Calculated properties

Task: estimate the r2SCAN result for the (001) face of tetragonal AuPd$_{6}$Nb (space group P4/mmm, no. 123) (top layer PdAu, then 2 Pd).
Answer: work function φ 5.31 eV

Q: What does r2SCAN give for the (0001) surface of Zr5Al3C (space group P63/mcm) (ending in 2 Zr (out of Zr2C) over Zr3Al3)?
A: The work function φ is 3.12 eV.

Task: estimate the r2SCAN result for the (011) face of monoclinic MoW$_{3}$ (space group P2/m, no. 10) (top layer Mo, then W).
Answer: work function φ 4.24 eV

Q: What does r2SCAN give for the (110) surface of Zr6ZnSn (space group Pm-3) (ending in 2 Zr over 2 Zr and 2 Zr)?
A: The work function φ is 3.37 eV.

Task: estimate the r2SCAN result for the (110) face of D8m Cr$_{5}$Si$_{3}$ (top layer half a plane of Si, then 2 Cr).
Answer: work function φ 4.84 eV

Q: What does r2SCAN give for the (010) surface of Sc6GeS5 (space group C2/m) (ending in Sc2S2 over Sc2GeS)?
A: The work function φ is 2.89 eV.

Task: estimate the r2SCAN result for the (001) face of tetragonal V$_{7}$Ge (space group I4/mmm, no. 139) (top layer 2 V, then 2 V and 2 V).
Answer: work function φ 3.60 eV

Task: estimate the r2SCAN result for the (110) face of monoclinic Zr(C$_{2}$O$_{4}$)(OH)$_{2}$ (space group C2/c, no. 15) (top layer O, then CH).
Answer: work function φ 2.78 eV

Q: What does r2SCAN give for the (010) face of ytterbium chromite orthochromite (top layer YbO, then O)?
A: The work function φ is 2.87 eV.

Task: estimate the r2SCAN result for B1 Fe4 Tm1(10-10) (space group P6/mmm) (outermost layer Tm2Fe2, subsurface FeB).
Answer: work function φ 3.83 eV

Q: What does r2SCAN give for the (10$\bar{1}$0) face of hexagonal In$_{3}$Au$_{2}$AgY$_{3}$ (space group P$\bar{6}$2m, no. 189) (top layer half a plane of YAgIn, then In)?
A: The work function φ is 3.93 eV.

Q: What does r2SCAN give for the (100) face of cubic InNi$_{2}$Sc (space group Fm$\bar{3}$m, no. 225) (top layer half a plane of Ni, then ScIn)?
A: The work function φ is 4.21 eV.

Q: What does r2SCAN give for the (101) face of tetragonal Ti$_{2}$OF$_{5}$ (space group I4/mmm, no. 139) (top layer half a plane of F, then Ti)?
A: The work function φ is 5.58 eV.

Task: estimate the r2SCAN result for the (100) face of tetragonal Zr$_{3}$Se (space group P4$_{2}$/n, no. 86) (top layer Zr, then Se).
Answer: work function φ 3.24 eV

Task: estimate the r2SCAN result for the (101) face of monoclinic RhPtCa$_{2}$O$_{6}$ (space group C2/m, no. 12) (top layer 2 O, then O).
Answer: work function φ 5.51 eV

Q: What does r2SCAN give for the (10$\bar{1}$1) face of ReB2-type tungsten diboride (space group P6$_{3}$/mmc, no. 194) (top layer B, then B and W)?
A: The work function φ is 4.72 eV.